MgLa3O (space group Pm-3m), under uniaxial strain of +2% in the [001] direction, other dimensions fixed by PBEsol → theoretical band gap 0.00 eV
PdCu4In (space group F-43m) by SCAN → density of states within about 0.2 eV of the Fermi level 0.310 states/eV per atom
Cs2LiInCl6 (space group Fm-3m), on the lattice of Cs2LiFeCl6 by evGW@r2SCAN → theoretical band gap 6.33 eV
Sr2ScNbO6 (space group P4/mcc) by HSE06 → theoretical band gap 4.31 eV
Sn2SBr2 (space group R-3m) by r2SCAN+rVV10 → elastic constant C13 15.60 GPa, elastic constant C33 29.42 GPa, elastic constant C44 10.49 GPa, Poisson's ratio (Hill average) 0.290
hexalithium uranate (space group R-3m), under uniaxial strain of +3% in the [1-100] direction, other dimensions fixed by DD-RSH-CAM → theoretical band gap 6.54 eV
SnCdS2 (space group R-3m), at 1.5 GPa by r2SCAN → lattice constant a 3.984 Å, lattice constant c 19.25 Å, density 5.558 g/cm³, mean distance to the nearest neighbour 2.774 Å, mean distance from the Cd site to its 6 nearest neighbours 2.743 Å
Mn2CuGaN (space group P4/mmm) by r2SCAN (remark: not the ground state) → formation energy -0.22 eV per atom